tetragonal K$_{5}$AuI$_{4}$ in I4/mmm | DFT-HSE06 | computed electronic band gap 3.52 eV